Simulation summary

| Compound | Case | Theory | Remark | Result |
|---|---|---|---|---|
| Ti(CH$_{3}$)$_{2}$(ads) → Ti(CH$_{2}$)(CH$_{3}$)(ads) + H(ads) on Si-terminated C54-phase TiSi$_{2}$(111) | - | optB88-vdW//rev-vdW-DF2 | the same calculation in rev-vdW-DF2 missed its lab check | forward activation barrier from the adsorbed reactant 1.05 eV |
| Sr/Zr co-substituted wurtzite AlN with cation-site fractions of 8.33% Sr and 8.33% Zr | no applied stress, one SQS realization with cell contents Al$_{40}$Sr$_{4}$Zr$_{4}$N$_{48}$ | DFT-PBEsol | - | longitudinal sound velocity v$_{33}$^D 8.88 km/s |
| H-passivated Si(100)-2×1 with each dimer atom bonded to one H | reaction Si-H* + TiI4 → Si-TiI3* + HI, 1.18 nm² surface unit cell | HSE06-D3(BJ)//r2SCAN+rVV10 | not checked against measurements | energy of the adsorbed products relative to the separated reactants 0.19 eV; ΔE, separated reactants → separated products 0.60 eV; by-product desorption energy 0.41 eV |
| O on an interstitial site of the asymmetric 53° grain boundary (12,-10,-2,3)/(-4,-6,10,13) of hcp Ru | site ranked 2 of 161 by stability with a machine-learned interatomic potential (1 = most stable), 0.77 solute atoms/nm² | RPBE | not checked against measurements | energy of segregation from the most favorable bulk Ru site (negative for exothermic segregation) -2.37 eV |
| Mo(110) slab, initially bare, with Br surface coverage of 10.7 atoms per square nanometre | removal of one surface atom as MoBr5(g), surface unit cell of 0.84 nm² | rev-vdW-DF2//r2SCAN+rVV10 | not checked against measurements; an upper bound | removal energy of the most easily removed site found, with surface species providing any ligands 4.91 eV |
| D022 Al3Hf(112) with 7.8 O atoms per nm², deposited at random and annealed | mean of 2 realizations, slab cross-section 116 Å² | LAK + Boltzmann transport | the same calculation in r2SCAN missed its lab check on pure metals | 1 − p, with p the Fuchs specularity parameter (0 for specular reflection) 0.931; (ρ$_{film}$ − ρ$_{0}$)·t/2 for a thick film with two identical surfaces, averaged over current directions 24.63 μΩ cm nm; Δρ·d per surface, thick-film limit, I ∥ [11-1] 29.30 μΩ cm nm; Δρ·d per surface, thick-film limit, I ∥ [1-10] 19.95 μΩ cm nm |
| hydroxylated (0001) surface of α-Al$_{2}$O$_{3}$ with a bridging OH density of 15.3 nm⁻² | reaction O-H* + ZrCp(NMe2)3 → O-Zr(C5H5)(NMe2)2* + HNMe2 (first ligand exchange), surface cell area 1.37 nm² | r2SCAN+rVV10 | - | change in activation energy on including ZPE, with the adsorbed state as the initial state -0.13 eV; zero-point energy correction to the transition-state energy relative to the separated reactants -0.11 eV; zero-point energy correction to the adsorption energy before reaction 0.01 eV; change in zero-point energy from the separated reactants to the separated products -0.04 eV |
| atomic P on the Ni-terminated δ-Ni2Si(100) surface | axes b < a < c, 1.9 P atoms/nm², most stable site | RPBE on rescaled rev-vdW-DF2 geometries | the same calculation in rev-vdW-DF2 missed its lab check on pure metals; the clean slab may be magnetic | adsorption energy for PH$_{3}$(g) + * → P* + 3/2 H$_{2}$(g) (negative if exothermic) -0.96 eV |